| Formula | Symmetry | System | Theory | Remark | Result | experiment |
|---|---|---|---|---|---|---|
| Cd2SO | P4/mmm, no. 123 | biaxially strained by +0.5% in the (110) plane | GGA-PBE | - | energy difference ΔE with respect to the unstrained lattice 0.443 meV per atom; mean biaxial stress (tension positive) 0.786 GPa | - |
| LaVS4 | P2/m | - | DFT-LDA | doubtful: it includes the strain energy of another functional's geometry | formation energy per atom -1.3 eV/atom | - |
| scandium tantalate | Pnc2, no. 30 | +0.8% strain applied along the [001] axis | GGA-PBEsol | - | calculated direct gap Eg,dir 3.605 eV | - |
| ScGe2SbS5 | P3m1 | - | GLLB-SC | - | harmonic mean of the directional hole effective masses 0.700 m_0 | - |
| LiCaP | P-62m | - | GW (G₀W₀@PBE) | - | calculated direct gap Eg,dir 2.520 eV | - |
| Co2NiGaN | P4/mmm, no. 123 | - | PET-OMat-S (machine-learned potential) | without LO-TO splitting | top zone-centre optical mode 594 cm^-1 | - |
| rock-salt cesium iodide | - | - | GGA-PBEsol | - | lattice constant a 7.632 Å; theoretical density 3.882 g/cm³; average nearest-neighbor distance 3.816 Å; minimum distance from Cs to its nearest neighbors 3.816 Å; largest Cs–ligand distance in the first coordination shell 3.816 Å | a = 7.66 Å (β, rock-salt); CsI (cubic, Pm-3m): density = 4.51 g/cm³ (298 K) |
| CdHgS2 | R3m | +1.2% biaxial strain in the (0001) plane | GGA-PBE | - | mean atomic volume 27 Å^3/atom | - |
| ordered TaAs0.5P0.5 | Imm2, no. 44 | biaxially strained by -2% in the (001) plane | vdW-DF-C09 | - | mean atomic volume 16 Å^3/atom | - |
| SnC9Si6 | P3m1, no. 156 | - | GGA-PBE | - | DOS near EF (about ±0.4 eV) 0.135 states/eV per atom | - |
| HfNbCN | R3m | - | GGA-PBE | - | basal-plane ρλ 7.839 10⁻¹⁶ Ω m²; ρ0λ along c 14.27 10⁻¹⁶ Ω m² | - |
| Mo3ReS5Se3 | P3m1, no. 156 | - | r²SCAN+D3(BJ)-ATM | - | magnetization M 0.1 μ_B/atom | - |